DFT results

formula	space group	functional	energy of formation [eV per atom]	experiment
rhombohedral Rb<sub>2</sub>MgC<sub>2</sub>O<sub>6</sub>	R-3m	DFT (r2SCAN)	-2.0	-
rhombohedral Al<sub>2</sub>BO<sub>3</sub>F<sub>3</sub>	R32	r²SCAN+rVV10	-3.4	-
tetragonal ZrCaLi<sub>2</sub>O<sub>4</sub>	I-4m2	hybrid DFT (HSE06)	-2.8	-
MoO3	P63	hybrid DFT (HSE06)	-1.8	MoO3 (orthorhombic MoO3 type, Pnma): formation enthalpy -180.3 kcal/mol (298 K)
Pt8Pb	I4/mmm	DFT (r2SCAN)	0.0	-
tetragonal Zr<sub>2</sub>LiSb<sub>3</sub>	P-4m2	DFT (r2SCAN)	-0.6	-
monoclinic Ti<sub>4</sub>La<sub>2</sub>O<sub>11</sub>	C2/m	DFT (r2SCAN)	-3.5	-
tetragonal LuSF	P4/nmm	r²SCAN+rVV10	-3.3	-